amorphous InGaZnO4 surface at a coverage of 6.9 OH per nm², surface In atom (bonded to 5 O, and to O of the adsorbate; 1.2 Å below the adsorbate-free surface's top heavy atom) beside the adsorbed product of the step O-ZrCl3* + H2O → O-ZrCl2(OH)* + HCl (earlier: ZrCl4 binds at O-H and loses Cl as HCl), coverage 0.86 per nm² / r²SCAN ΔSCF on r²SCAN+rVV10 geometries (remark: its lab check passed, but had no case like this; one small patch, and a learned potential made the glass; the surface is metastable, as it has a lower form; the product may have lower forms) / core-level In 3d5/2 binding-energy shift (relative to the substrate's own line): 0.20 eV / initial-state part of the In 3d5/2 shift (relative to the substrate's own line): -0.12 eV / final-state (screening) part of the In 3d5/2 shift (relative to the substrate's own line): 0.32 eV